First-principles data

Q: What does r2SCAN give for CuSb2 (Pa-3, cubic)?
A: The total magnetic moment per atom is 0.00 Bohr magnetons per atom.

Q: What does r2SCAN+U+rVV10 give for divanadium trioxide (V2O3) (C2/c, monoclinic)?
A: The maximum on-site magnetic moment is 1.45 μ_B and the saturation magnetization is 0.00 T.
Experiment gives V2O3 (C2/c) an ordered moment of 1.2 μB (monoclinic, for V, neutron diffraction).

Task: estimate the r2SCANh result for Li3Zn2SbO6 (C2/m, monoclinic).
Answer: total magnetic moment per atom 0.00 Bohr magnetons per atom

Task: estimate the r2SCAN result for BaSr2RuO6 (P2_1, monoclinic).
Answer: heat of formation -2.33 eV per atom